YFe2AsF4 (space group No. 5)
functional: r2SCAN+U
magnetic moment per atom: 0.00 Bohr magnetons per atom